HSE12 predicts that a neutral Hf vacancy in HfZr3Co4 [Pmmm] (32-atom cell) has an electronic density of states near the Fermi level (within about 0.4 eV) of 0.496 states/eV per atom.
HISS predicts that the (100) surface of La2PdO2 [I4/mmm] (3.9 Å film) has a calculated smallest valence-to-conduction band gap at the same k-point of 1.599 eV.
r2SCAN predicts that Y4Hf2ZrO12 [#1] has an E_form of -3.95 eV per atom.
PBEsol gives the V_Hf (q = 0) defect (site 2 of 2) in Hf3FePt12 [#123] (32-atom cell, from the pure elements) an E_form of 5.27 eV.
HSE06 predicts that Li2BaCaP2(11-20) [#164] (6.6 Å film) has a calculated smallest valence-to-conduction band gap at the same k-point of 1.459 eV.
r2SCAN+D3(BJ) gives a two-dimensional crystal of WMo2SnS8 [#6] (2 layers) a cleavage energy of 0.41 J/m².
r2SCAN predicts that SnTe3(110) [#123] (9.4 Å film) has a surface energy γ of 0.17 J/m².
r2SCAN gives MnRhAs [#186] (remark: doubtful: it includes the strain energy of another functional's geometry) an E_form of -0.45 eV per atom.
HSE06 gives AuCu3Sn2Bi2 [P3m1] (remark: doubtful: it includes the strain energy of another functional's geometry) an E_form of 0.00 eV per atom.
r2SCAN-L predicts that the V_Ti (q = 0) defect in TiHf2C2N [#156] (24-atom cell, from the pure elements) (remark: doubtful: it includes the strain energy of another functional's geometry) has an E_form of 6.20 eV.
HSE06+D3(BJ) gives Hf2Zr2S7Te [Pm] an electronic density of states near the Fermi level (within about 0.4 eV) of 0.073 states/eV per atom.
HSE06 gives the (100) surface of Ti4Fe [I4/m] (14.1 Å film) (remark: doubtful: it includes the strain energy of another functional's geometry) a surface energy γ of 2.61 J/m².